Simulation summary

We ran r2SCAN+rVV10 on NH2/H-terminated GaN(10-10) (NH2 on every top Ga, H on every top N) with 1.0 NH2 nm⁻² exchanged for F (in-plane supercell area: 0.99 nm2) and found that its shift of the vacuum level from the unmodified surface (against the potential deep in the slab) is 0.30 eV.